DFT results

hexagonal Na$_{2}$Pt [P6$_{3}$/mmc], (10$\bar{1}$0) biaxial strain, ε$_{∥}$ = +1.5%, ε$_{⊥}$ = 0 by DFT (PBE) -> average nearest-neighbour interatomic distance 2.950 Å, shortest Pt nearest-neighbour distance 2.868 Å, longest Pt–X distance (X = first-shell neighbor) 3.289 Å
tetragonal BaPd$_{2}$PAs [P4mm], [001]–[100] shear strain: +1.5% by DFT (PBEsol) -> average nearest-neighbour interatomic distance 2.623 Å, shortest Ba nearest-neighbour distance 3.348 Å, longest Ba–X distance (X = first-shell neighbor) 3.651 Å
monoclinic Ga$_{4}$Ge$_{3}$ [C2/m], with the lattice vectors of Sn$_{4}$Ge$_{3}$ by DFT (PBE) -> average nearest-neighbour interatomic distance 2.891 Å, mean distance between the Ga site and its first-shell neighbors 3.329 Å
orthorhombic ScMnCo [Amm2], (100) biaxial strain, ε$_{∥}$ = +2%, ε$_{⊥}$ = 0 by DFT (PBE) (remark: doubtful) -> average nearest-neighbour interatomic distance 2.565 Å, shortest Mn nearest-neighbour distance 2.356 Å, longest Mn–X distance (X = first-shell neighbor) 2.538 Å
TiVGe4 [F222], -2.4% biaxial strain in the (001) plane, other dimensions held by DFT (PBEsol) -> average nearest-neighbour interatomic distance 2.565 Å, shortest V nearest-neighbour distance 2.568 Å, longest V–X distance (X = first-shell neighbor) 2.759 Å
trigonal Mg$_{2}$CdZn$_{3}$O$_{6}$ [P3m1], (0001) biaxial strain, ε$_{∥}$ = +3%, ε$_{⊥}$ = 0 by DFT (PBE) -> average nearest-neighbour interatomic distance 2.041 Å, shortest Cd nearest-neighbour distance 2.189 Å, longest Cd–X distance (X = first-shell neighbor) 2.307 Å
tetragonal LiAlTi2O6 [P4/mmm], on the lattice of LiAlZr2O6 by DFT (PBE) -> average nearest-neighbour interatomic distance 2.149 Å, mean distance d$_{avg}$ of the 6 nearest atoms from the Ti site 2.048 Å
hexagonal SrAgBi [P6$_{3}$/mmc], [11$\bar{2}$0]–[0001] shear strain: +1.12% by DFT (PBE) -> average nearest-neighbour interatomic distance 3.098 Å, shortest Ag nearest-neighbour distance 2.856 Å, longest Ag–X distance (X = first-shell neighbor) 2.856 Å
C15 Au$_{2}$Na, with the lattice vectors of Au$_{2}$Bi by DFT (PBEsol) -> average nearest-neighbour interatomic distance 2.970 Å, mean distance d$_{avg}$ of the 16 nearest atoms from the Na site 3.329 Å
tetragonal ordered Ga$_{0.5}$Al$_{0.5}$Sb [P$\bar{4}$m2], (001) biaxial strain, ε$_{∥}$ = -3%, ε$_{⊥}$ = 0 by DFT (PBE) -> average nearest-neighbour interatomic distance 2.640 Å, shortest Al nearest-neighbour distance 2.644 Å, longest Al–X distance (X = first-shell neighbor) 2.644 Å
GaAlN2 [P3m1], +4.5% shear strain between [0001] and [1-100] by DFT (PBE) -> average nearest-neighbour interatomic distance 1.923 Å, shortest N nearest-neighbour distance 1.910 Å, longest N–X distance (X = first-shell neighbor) 1.988 Å
Cs4Au6S5 [P31m], -1.5% uniaxial strain along [11-20], other dimensions held by DFT (PBEsol) -> average nearest-neighbour interatomic distance 2.613 Å, shortest Cs nearest-neighbour distance 3.447 Å, longest Cs–X distance (X = first-shell neighbor) 4.407 Å
orthorhombic ThGa [Cmcm], with the lattice vectors of ThAl by r2SCAN meta-GGA -> average nearest-neighbour interatomic distance 2.921 Å, mean distance d$_{avg}$ of the 2 nearest atoms from the Ga site 2.674 Å
tetragonal CrMoO$_{6}$ [P4mm], with the lattice vectors of WMoO$_{6}$ by DFT (PBEsol) (remark: doubtful) -> average nearest-neighbour interatomic distance 1.750 Å, mean distance d$_{avg}$ of the 5 nearest atoms from the Cr site 1.795 Å
GeO, sheet by DFT (PBE) -> average nearest-neighbour interatomic distance 1.968 Å, thickness excluding van der Waals radii 2.243 Å, a-axis lattice constant 3.006 Å, b-axis length 4.641 Å, mean distance d$_{avg}$ of the 3 nearest atoms from the O site 1.968 Å
orthorhombic WVO$_{4}$ [Cmmm], uniaxial strain ∥ [100]: -3%, transverse dimensions constant by DFT (PBEsol) -> average nearest-neighbour interatomic distance 1.915 Å, shortest V nearest-neighbour distance 1.910 Å, longest V–X distance (X = first-shell neighbor) 1.939 Å
monoclinic Ge$_{2}$BiSbTe$_{5}$ [Cm], (001) biaxial strain, ε$_{∥}$ = +1.6%, ε$_{⊥}$ = 0 by DFT (PBEsol) -> average nearest-neighbour interatomic distance 2.849 Å, shortest Te nearest-neighbour distance 2.727 Å, longest Te–X distance (X = first-shell neighbor) 3.273 Å
Ti2SSe3, sheet by r2SCAN meta-GGA -> average nearest-neighbour interatomic distance 2.457 Å, thickness excluding van der Waals radii 3.088 Å, a-axis lattice constant 6.098 Å, b-axis length 7.041 Å, mean distance d$_{avg}$ of the 6 nearest atoms from the Ti site 2.524 Å
tetragonal ordered Hf$_{0.25}$Zr$_{0.75}$O$_{2}$ [P$\bar{4}$m2], (001) biaxial strain, ε$_{∥}$ = +3%, ε$_{⊥}$ = 0 by DFT (PBE) -> average nearest-neighbour interatomic distance 2.102 Å, shortest Hf nearest-neighbour distance 2.095 Å, longest Hf–X distance (X = first-shell neighbor) 2.095 Å
VP2O7 [P21], +2.4% biaxial strain in the (100) plane, other dimensions held by DFT (PBE) -> average nearest-neighbour interatomic distance 1.574 Å, shortest P nearest-neighbour distance 1.515 Å, longest P–X distance (X = first-shell neighbor) 1.628 Å
fluorite-type SrCl2 [Fm-3m], +1.5% shear strain between [110] and [001] by DFT (PBE) -> average nearest-neighbour interatomic distance 3.035 Å, shortest Sr nearest-neighbour distance 3.035 Å, longest Sr–X distance (X = first-shell neighbor) 3.065 Å
tetragonal ordered AlAs$_{0.4}$Sb$_{0.6}$ [I$\bar{4}$m2], (001) biaxial strain, ε$_{∥}$ = +1.5%, ε$_{⊥}$ = 0 by DFT (PBEsol) -> average nearest-neighbour interatomic distance 2.589 Å, shortest Sb nearest-neighbour distance 2.664 Å, longest Sb–X distance (X = first-shell neighbor) 2.667 Å
rhombohedral ordered In$_{0.5}$Al$_{1.5}$O$_{3}$ [R3], with the lattice vectors of GaAl$_{3}$O$_{6}$ by DFT (PBEsol) -> average nearest-neighbour interatomic distance 1.855 Å, mean distance d$_{avg}$ of the 6 nearest atoms from the In site 2.138 Å
rhombohedral SnCu [R$\bar{3}$m], with the lattice vectors of AlCu by DFT (PBEsol) -> average nearest-neighbour interatomic distance 2.581 Å, mean distance d$_{avg}$ of the 12 nearest atoms from the Sn site 2.665 Å
rhombohedral Hf$_{2}$Ti$_{3}$CN$_{4}$ [R3m], [0001]–[1$\bar{1}$00] shear strain: +0.75% by DFT (PBE) -> average nearest-neighbour interatomic distance 2.175 Å, shortest C nearest-neighbour distance 2.162 Å, longest C–X distance (X = first-shell neighbor) 2.235 Å
ordered BiBr$_{0.5}$I$_{0.5}$Cl$_{2}$, 2D slab, both in-plane lattice constants changed by +1.5% by DFT (PBEsol) -> average nearest-neighbour interatomic distance 2.771 Å, thickness excluding van der Waals radii 3.595 Å, shortest Bi nearest-neighbour distance 2.697 Å, longest Bi–X distance (X = first-shell neighbor) 3.066 Å
MgCu2O3 [Pmmn], +3% biaxial strain in the (001) plane, other dimensions held by DFT (PBEsol) -> average nearest-neighbour interatomic distance 1.932 Å, shortest O nearest-neighbour distance 1.885 Å, longest O–X distance (X = first-shell neighbor) 2.159 Å
tetragonal Rb$_{2}$Mg$_{2}$SbBi [P4mm], uniaxial strain ∥ [001]: +2%, transverse dimensions constant by DFT (PBE) -> average nearest-neighbour interatomic distance 3.251 Å, shortest Sb nearest-neighbour distance 2.978 Å, longest Sb–X distance (X = first-shell neighbor) 2.978 Å
trigonal ordered In$_{0.625}$Ga$_{0.375}$Se [P3m1], [0001]–[1$\bar{1}$00] shear strain: +1.2% by r²SCAN+D3(BJ) -> average nearest-neighbour interatomic distance 2.577 Å, shortest Ga nearest-neighbour distance 2.508 Å, longest Ga–X distance (X = first-shell neighbor) 2.614 Å
monoclinic Hf$_{4}$PtZn [C2/m], with the lattice vectors of Hf$_{4}$PtCd by r2SCAN meta-GGA -> average nearest-neighbour interatomic distance 2.913 Å, mean distance d$_{avg}$ of the 12 nearest atoms from the Zn site 3.049 Å
rhombohedral TiSi$_{3}$O$_{8}$ [R3m], [0001]–[1$\bar{1}$00] shear strain: +1.12% by DFT-LDA -> average nearest-neighbour interatomic distance 1.622 Å, shortest Si nearest-neighbour distance 1.598 Å, longest Si–X distance (X = first-shell neighbor) 1.626 Å
cubic ordered Nb$_{0.75}$Ta$_{0.25}$N [Pm$\bar{3}$m], with the lattice vectors of Nb$_{3}$VN$_{4}$ by DFT (PBE) -> average nearest-neighbour interatomic distance 2.184 Å, mean distance d$_{avg}$ of the 6 nearest atoms from the Ta site 2.184 Å